Task: estimate the r2SCAN+rVV10 result for NaHI2 (Pnma, no. 62).
Answer: computed lowest direct bandgap 4.20 eV and computed band gap with SOC 3.77 eV